Computed values

* ligand substitution in aqueous medium ([WO2(OH)2(H2O)2] + C3H4O4 ⇄ [WO2(C3H3O4)(OH)(H2O)] + 2 H2O), ligand, in any protonation state: malonate: r2SCAN-D4/SMD//B3LYP-D4 with no outer waters (remark: not checked against measurements, and ωB97M-V/SMD's mean absolute error on binding constants is 8.1 log units) log K at 25 °C 1.4
* LiNbO3-type LiTaO3, Mg in an interstitial position: DD-RSH-CAM (remark: a lower state may be missing; a further charge may be stable; this method missed its lab check) lowest stable defect charge state 0.00 e
* gaseous InMe(CF3), name: methyl(trifluoromethyl)indium: ωB97M-V//ωB97X-D3(BJ) RMS radius of the vertically ionized orbital 2.0 Å
* H at the Cu(111)/Ta-terminated rock-salt TaN(111) coincidence interface, most stable interstitial site, one solute atom per 0.72 nm², matched at 13:9 surface cells, rotated by 13.9°, TaN strained by -2.3% and -2.3%: r²SCAN (remark: not checked against measurements; an idealized interface, with no sites tried inside the TaN; the partner has distorted) segregation energy relative to an interstitial site in bulk Cu (negative = favorable segregation) -0.63 eV